Within r²SCAN, CrCuO3SSr2 (P4/nmm) is found to have a root-mean-square displacement of Sr along one axis at 298 K of 0.076 angstrom, a root-mean-square displacement of Cu along one axis at 298 K of 0.131 angstrom, a root-mean-square displacement of Cr along one axis at 298 K of 0.061 angstrom, a root-mean-square displacement of O along one axis at 298 K of 0.085 angstrom and a root-mean-square displacement of S along one axis at 298 K of 0.087 angstrom.

Cr3(PO4)2 (P21/c) was studied in r²SCAN+U, where its root-mean-square displacement of Cr along one axis at 298 K equals 0.083 angstrom, its root-mean-square displacement of P along one axis at 298 K equals 0.067 angstrom and its root-mean-square displacement of O along one axis at 298 K equals 0.088 angstrom.

CsTe3TmZn (Cmcm) was studied in r²SCAN+rVV10, where its root-mean-square displacement of Cs along one axis at 298 K equals 0.156 angstrom, its root-mean-square displacement of Tm along one axis at 298 K equals 0.112 angstrom, its root-mean-square displacement of Zn along one axis at 298 K equals 0.130 angstrom and its root-mean-square displacement of Te along one axis at 298 K equals 0.113 angstrom.

Ba2N8Si5 (Pmn2_1) was studied in r²SCAN, where its root-mean-square displacement of Ba along one axis at 298 K equals 0.074 angstrom, its root-mean-square displacement of Si along one axis at 298 K equals 0.052 angstrom and its root-mean-square displacement of N along one axis at 298 K equals 0.068 angstrom.

Within r²SCAN+rVV10, Ag2SeTe3Y2 (Cm) is found to have a root-mean-square displacement of Ag along one axis at 298 K of 0.167 angstrom, a root-mean-square displacement of Y along one axis at 298 K of 0.107 angstrom, a root-mean-square displacement of Te along one axis at 298 K of 0.110 angstrom and a root-mean-square displacement of Se along one axis at 298 K of 0.112 angstrom.

AlCTi2 (R-3m) was studied in r²SCAN, where its root-mean-square displacement of Ti along one axis at 298 K equals 0.057 angstrom, its root-mean-square displacement of Al along one axis at 298 K equals 0.091 angstrom and its root-mean-square displacement of C along one axis at 298 K equals 0.063 angstrom.

Within r²SCAN+rVV10, Se2SmTl (R-3m) is found to have a root-mean-square displacement of Tl along one axis at 298 K of 0.149 angstrom, a root-mean-square displacement of Sm along one axis at 298 K of 0.096 angstrom and a root-mean-square displacement of Se along one axis at 298 K of 0.100 angstrom.

As2O6Sr (P-31m) was studied in r²SCAN, where its root-mean-square displacement of Sr along one axis at 298 K equals 0.082 angstrom, its root-mean-square displacement of As along one axis at 298 K equals 0.061 angstrom and its root-mean-square displacement of O along one axis at 298 K equals 0.077 angstrom.